DFT results

At the r²SCAN level, CaYbHf2O6 [P21/m] shows an E_f of -3.63 eV per atom.

According to GGA-PBE, TiNb3WC5 [R3m] has an atomic volume of 10.9 A^3/atom.

According to GGA-PBE, ArCrI3 [P63/mmc] has a computed minimum direct energy gap of 1.41 eV.

At the r²SCANh level, La2TiO2N2 [I4/mmm] shows a magnetization M of 0.00 μB per atom.

At the a learned potential, on a structure that the potential relaxed and DFT didn't level, MgMo2Ge2 [P4/mbm] shows a MLIP-relaxed volume (no DFT relaxation) of 15.50 A^3/atom, a ΔEf with both energy and relaxation from an ML potential instead of DFT of -0.061 eV per atom and a MLP-predicted formation energy with respect to competing phases for a structure relaxed by the MLP only, without DFT of 158 meV per atom.

According to r²SCAN+rVV10, BiU2N2 [I4/mmm] has a magnetization M of 0.61 μB per atom.

At the DD-r²SCANH with spin-orbit coupling level, BaAl2Se4 [I422] shows a minimum direct energy gap less the fundamental gap with the dielectric-dependent hybrid DD-r²SCANH of 0.06 eV.

At the HSEsol level, Cs2PdCl6 [Fm-3m] shows an atomic volume of 29.7 A^3/atom.

According to r²SCAN, Ba3SrTi2Re2O12 [I-42d] has an E_f of -2.88 eV per atom.

At the r²SCAN+rVV10 level, LaAgCdAs2 [P3m1] shows an E_f of -0.83 eV per atom.

At the r²SCAN+rVV10 level, Te3Cl2 [P21/c] shows a magnetization M of 0.00 μB per atom.

At the r²SCAN level, La2Cu2O5 [Pbam] shows a maximum on-site magnetic moment of 0.51 μB, a magnetisation μ0M of 0.00 T and an energy of the lowest non-ferromagnetic order relative to the ferromagnetic state of -92 meV per magnetic atom.

At the r²SCAN level, Cs3MoO3 [C2/m] shows a maximum on-site magnetic moment of 0.49 μB, a magnetisation μ0M of 0.00 T and an energy of the lowest non-ferromagnetic order relative to the ferromagnetic state of -83 meV per magnetic atom.

According to r²SCAN, Cs2PdC2 [P-3m1] has an E_f of -0.05 eV per atom.

According to r²SCAN, Na2CrF4 [P21/c] has a density ρ of 3.27 g cm⁻³, an energy above the convex hull of competing phases of 86 meV per atom and a cohesive energy per atom of 4.18 eV per atom.

According to r²SCAN+U, K2CoPdF6 [P4/mmm] has a maximum on-site magnetic moment of 2.58 μB and an energy of the lowest non-ferromagnetic order relative to the ferromagnetic state of -187 meV per magnetic atom.

According to GGA-PBE, KF·2H2O [Pmc21] has a computed minimum direct energy gap of 5.37 eV.

At the HSE level, LiScSiO4 [Cmcm] shows a computed minimum direct energy gap of 5.37 eV.

According to r²SCAN, LiUO3 [R3c] has a K0 of 93 GPa.

According to r²SCAN, BaHgO2 [P63/mmc] has a density ρ of 6.66 g cm⁻³, an energy above the convex hull of competing phases of 37 meV per atom and a cohesive energy per atom of 3.79 eV per atom.

According to HSE, CsLuZnTe3 [Cmcm] has a computed band-gap energy of 2.13 eV.

At the r²SCAN level, BeMnAl2O6 [P-1] shows a density ρ of 4.19 g cm⁻³, an energy above the convex hull of competing phases of 51 meV per atom and a cohesive energy per atom of 5.94 eV per atom.

According to PBEsol+DMFT at 600 K with a fixed double counting, paramagnetic, ThMgCo4 [F-43m] (double counting: fixed, kelvin: 600) has a DMFT gap in the paramagnetic phase of 0.0 eV, a DFT+DMFT mass enhancement factor of 1.9, a DMFT Sommerfeld coefficient per mole of formula units of 40.1 mJ/(mol K²), a largest screened local moment along one axis from paramagnetic DMFT of 0.5 μB and a largest DMFT instantaneous on-site magnetic moment (z component) of 1.51 μB.

At the r²SCAN+rVV10 level, CsSnBr3 [Pbam] shows a computed band-gap energy of 1.80 eV.